First-principles data

According to r²SCAN ΔSCF, sulfur on a lattice site (S_Si) in c-silicon (charge +2, atom: S with 4 Si at 2.43 Å, part of the defect) (remark: such values missed their lab check, which had only other elements; one k-point can split like atoms by about 0.3 eV) has an initial-state component of the S 2p XPS chemical shift, referenced to sulfur substituting for silicon in the 0 charge state of 1.31 eV.